Calculated properties

Compound	Space group	System	Method	Total spin population on the Hf atoms [electrons]	Total spin population on the O atoms [electrons]
monoclinic hafnium oxide	#14	Hf self-interstitial (Hf_{i}), +3 charge state, S = 1/2, symmetry close to C1	HSE06	0.74	0.26